Calculated properties

compound	case	functional	remark	isotropic average Tr(A)/3 of the ⁶⁹Ga hyperfine tensor [MHz]	principal value of A(⁶⁹Ga) with the smallest magnitude [MHz]	principal value of A(⁶⁹Ga) with the second-largest magnitude [MHz]	⁶⁹Ga HFC tensor principal value of greatest magnitude [MHz]
a-GaZnO (Ga:Zn = 5:1)	Ga atom (neighbours O at 1.81, 1.87 and 1.93 Å; nearest metal Ga at 2.97 Å; 1.5 Å from the defect) with the most spin in its sphere at an O vacancy (charge +1; the missing O was bonded to 3 Ga; nearest metals Ga at 1.5 Å, Ga at 1.7 Å, Ga at 3.0 Å, Ga at 3.2 Å and Ga at 3.6 Å)	r²SCAN	not checked against measurements; a learned potential made the glass; this method's Ga and In couplings were 30 to 70% too small in two measured radicals; the isotropic part lacks core polarization; this form is never the stable one in HSE06	1052	995	1003	1158